First-principles data

rev-vdW-DF2 predicts that the cleavage of adsorbed Si2Cl6 to adsorbed SiCl2SiCl3 plus adsorbed Cl on Ni-terminated δ-Ni2Si(100) (b < a < c) precovered to 22.9 Ni per nm² (cell cross-section 1.05 nm^2) (remark: the saddle is mainly another motion than the bond's breaking) has a Si–Cl distance in the transition state, breaking bond of 2.08 Å, a TS imaginary mode frequency with a frozen slab (absolute value) of 55 1/cm, a transition-state net Bader charge of the adsorbate of -0.15 e and a change in forward activation energy on including zero-point energy of -0.01 eV.

rev-vdW-DF2 gives the surface dissociation step SiClCH2CHCH2* + * → SiCH2CHCH2* + Cl* on Co/Si-terminated CoSi2(110) a Si–Cl distance in the transition state, breaking bond of 2.85 Å, a TS imaginary mode frequency with a frozen slab (absolute value) of 45 1/cm, a transition-state net Bader charge of the adsorbate of -0.32 e and a change in forward activation energy on including zero-point energy of -0.03 eV.